Computed values

Formula  Symmetry  Theory  Mean distance from Pb to its 3 nearest neighbours [Å]
PbGeSe2  P21/m  rVV10  3.040
BaPbS2  P21/c  r²SCAN  2.765